Simulation summary

According to SCAN, La2ScAlO6 [R-3] (-0.8% biaxial strain in the (0001) plane) has a cell volume per atom of 11.9 Å³ per atom. According to TPSS, Al2 Ga1 Lu1 O6 [R3] has a direction-averaged hole mass m_h (harmonic mean) of 1.628 m₀. At the hybrid DFT (HSE06) level, Pb2MnHgO4 [P4/mmm] (at 5 GPa) shows a magnetic moment per atom of 0.00 μ_B/atom. According to PBE+U, F6 In1 Rb2 V1 [P1̄] has a magnetic moment per atom of 0.20 μ_B/atom.